DFT results

formula, space group, theory, result
Hg₃SSeTe, P3m1, PBEsol, C44 11.84 GPa; Poisson's ratio νH in the Hill approximation 0.372; longitudinal sound velocity vl (polycrystalline) 2.920 km s⁻¹; S-wave velocity of the polycrystalline material 1.319 km s⁻¹; Debye temperature ΘD from the average sound velocity 143.4 K
CuAuSn, F-43m, PBEsol, volume 18.6 A^3/atom